Computed values

[RPA@r2SCAN] V3In [P4/mmm]: formation energy = -0.02 eV per atom
[HSE06 hybrid DFT] PbLaAgSe3 [P21/m], on the lattice of BaLaAgSe3: calculated smallest direct gap = 1.779 eV, median energy of the optical transitions = 4.468 eV